Calculated properties

Formula; Symmetry; Method; Remark; Energy of mixing from Te and Se in the P3121 structure [meV/atom]
TeSe2; P1; r²SCAN; doubtful: it includes the strain energy of another functional's geometry; -10.42
Te4Se5; P1; GGA-PBE; doubtful: the cell and its end members may not have kept one structure; -12.54
Te11Se; C2, monoclinic; r2SCAN+D3(BJ)-ATM; -; 0.370